At the vdW-DF2 level, intermetallic ZrCdAl2 (P4/mmm, No. 123) shows an electronic DOS in a window of about ±0.2 eV centered on the Fermi energy of 0.300 states/eV per atom, a mean Fermi speed of 7.204 10⁵ m/s, a polycrystalline shear modulus in the Voigt-Reuss-Hill approximation of 50.24 GPa, a polycrystalline Young's modulus (Hill) of 124.7 GPa, a single-crystal elastic constant C11 of 142.8 GPa and a single-crystal elastic constant C12 of 54.76 GPa.

According to r²SCAN+D3(BJ), PtVSe3Te (Cm, No. 8) has an electronic DOS in a window of about ±0.2 eV centered on the Fermi energy of 0.182 states/eV per atom, a spin polarization near the Fermi level of 15.06 % and a largest on-site spin moment of 1.361 Bohr magnetons.

According to r2SCAN, ordered Mo0.5W0.5Co2Ni (Cmmm, No. 65) ((010)-plane biaxial strain: +1.2%) has an electronic DOS in a window of about ±0.2 eV centered on the Fermi energy of 1.099 states/eV per atom, a strain-induced change in total energy of 3.638 meV atom⁻¹ and an average in-plane stress (σ_xx + σ_yy)/2 (tensile > 0) of 3.962 GPa.

At the r²SCAN+rVV10 level, In2WOF5 (I4mm, No. 107) (P = 6 GPa) shows an electronic DOS in a window of about ±0.2 eV centered on the Fermi energy of 0.594 states/eV per atom.

According to MS-B86bl, the scandium manganese titanium silicide ScMnTiSi2 (C2/m, No. 12) has an electronic DOS in a window of about ±0.2 eV centered on the Fermi energy of 0.728 states/eV per atom.

At the BEEF-vdW level, intermetallic Cu4Al5 (P-1, No. 2) shows an electronic DOS in a window of about ±0.2 eV centered on the Fermi energy of 0.308 states/eV per atom.

According to vdW-DF3-opt2, dimolybdenum nitride (I4_1/amd, No. 141) has an electronic DOS in a window of about ±0.2 eV centered on the Fermi energy of 0.699 states/eV per atom.

According to r²SCAN+D3(BJ), the tantalum tungsten vanadium carbide TaWV2C4 (C2/m, No. 12) (remark: doubtful: the average over energy may be far from the value at the Fermi level itself, and can even change the other way) has an electronic DOS in a window of about ±0.2 eV centered on the Fermi energy of 0.417 states/eV per atom.

According to r²SCAN+rVV10, LaPt4In (Cmmm) has an electronic DOS in a window of about ±0.2 eV centered on the Fermi energy of 0.371 states/eV per atom.

At the HSE06 level, the iridium mercury oxide IrHgO4 (P2/m, No. 10) (remark: doubtful: the run may have ended in a false, metastable or unconverged electronic or spin state) shows an electronic DOS in a window of about ±0.2 eV centered on the Fermi energy of 0.362 states/eV per atom.

At the HSE06 level, A15 OsCr3 (remark: doubtful: the average over energy may be far from the value at the Fermi level itself, and can even change the other way) shows an electronic DOS in a window of about ±0.2 eV centered on the Fermi energy of 0.719 states/eV per atom.

According to mBEEF, intermetallic La3In2Ga (P-3m1, No. 164) ((11-20)-plane biaxial strain: +1.6%) has an electronic DOS in a window of about ±0.2 eV centered on the Fermi energy of 0.563 states/eV per atom.

According to HSE06, intermetallic Ta3VCo2 (Fmm2, No. 42) (uniaxial [001] strain of +1.5%, laterally clamped) has an electronic DOS in a window of about ±0.2 eV centered on the Fermi energy of 0.585 states/eV per atom.

At the PBEsol level, MgFePd6 (P4/mmm) shows an electronic DOS in a window of about ±0.2 eV centered on the Fermi energy of 0.896 states/eV per atom, a spin polarization near the Fermi level of -6.36 %, a polycrystalline shear modulus in the Voigt-Reuss-Hill approximation of 61.11 GPa, a polycrystalline Young's modulus (Hill) of 163.9 GPa, a single-crystal elastic constant C11 of 217.4 GPa and a single-crystal elastic constant C12 of 148.7 GPa.

According to PBEsol, In3Ag2Co2Sb3 (P3m1) (at 8 GPa) has an electronic DOS in a window of about ±0.2 eV centered on the Fermi energy of 0.476 states/eV per atom.

At the mBEEF level, intermetallic ZrCoGa5 (P4/mmm, No. 123) shows an electronic DOS in a window of about ±0.2 eV centered on the Fermi energy of 0.357 states/eV per atom.

According to vdW-DF3-opt2, PtZn7 (Fm-3m) has an electronic DOS in a window of about ±0.2 eV centered on the Fermi energy of 0.239 states/eV per atom.

At the HSE06 level, intermetallic MgZr2Mo (P4/mmm, No. 123) (uniaxial [001] strain of +2.25%) shows an electronic DOS in a window of about ±0.2 eV centered on the Fermi energy of 0.690 states/eV per atom and a mean Fermi speed of 3.979 10⁵ m/s.

According to HSE06, Ru8Ga (I4/mmm) has an electronic DOS in a window of about ±0.2 eV centered on the Fermi energy of 0.530 states/eV per atom.

At the optB88-vdW level, the palladium antimonide Pd3Sb4 (C2/m, No. 12) (P = 7.5 GPa) shows an electronic DOS in a window of about ±0.2 eV centered on the Fermi energy of 0.414 states/eV per atom.

According to vdW-DF, the yttrium copper aluminum germanide YCuAl4Ge2 (R-3m, No. 166) has an electronic DOS in a window of about ±0.2 eV centered on the Fermi energy of 0.185 states/eV per atom.

At the PBEsol level, intermetallic La2Ru3CoGa4 (P-4m2, No. 115) shows an electronic DOS in a window of about ±0.2 eV centered on the Fermi energy of 0.499 states/eV per atom.

At the r²SCAN+SOC level, Rh3ReAs4 (Pm) (+2% biaxial strain in the (001) plane, other dimensions held) shows an electronic DOS in a window of about ±0.2 eV centered on the Fermi energy of 0.502 states/eV per atom.

According to MS-B86bl, the rhodium zinc antimonide Rh4Zn3Sb (I4/mmm, No. 139) has an electronic DOS in a window of about ±0.2 eV centered on the Fermi energy of 0.213 states/eV per atom.

At the LDA level, NiAs-type scandium monotelluride (uniaxial [11-20] strain of -1.6%) shows an electronic DOS in a window of about ±0.2 eV centered on the Fermi energy of 0.870 states/eV per atom and a mean Fermi speed of 2.850 10⁵ m/s.

At the PBEsol level, intermetallic W3Ni (Pm-3n, No. 223) shows an electronic DOS in a window of about ±0.2 eV centered on the Fermi energy of 1.035 states/eV per atom.

At the WC level, ScRuIn5 (P4/mmm) shows an electronic DOS in a window of about ±0.2 eV centered on the Fermi energy of 0.435 states/eV per atom.

At the PBEsol level, TiMo2TaSi4 (Pmm2) (+2.4% biaxial strain in the (100) plane) shows an electronic DOS in a window of about ±0.2 eV centered on the Fermi energy of 0.494 states/eV per atom and an average in-plane stress (σ_xx + σ_yy)/2 (tensile > 0) of 5.920 GPa.

According to vdW-DF2, the calcium palladium tin germanide CaPdSnGe (R3m, No. 160) has an electronic DOS in a window of about ±0.2 eV centered on the Fermi energy of 0.470 states/eV per atom and a mean Fermi speed of 5.118 10⁵ m/s.

According to r2SCAN, La5As4Bi (I4/mmm, No. 139) (uniaxial [110] strain of -1%) has an electronic DOS in a window of about ±0.2 eV centered on the Fermi energy of 0.057 states/eV per atom, a strain-induced change in total energy of 1.445 meV atom⁻¹ and a uniaxial stress σ (positive in tension) of -1.511 GPa.

At the r2SCAN level, the chromium platinum boride Cr2PtB2 (Immm, No. 71) (remark: not the ground state; doubtful) shows an electronic DOS in a window of about ±0.2 eV centered on the Fermi energy of 0.652 states/eV per atom.

At the mTASK level, Lu6PdIn2 (P-62m) (on the lattice of Y6PdIn2) shows an electronic DOS in a window of about ±0.2 eV centered on the Fermi energy of 0.795 states/eV per atom.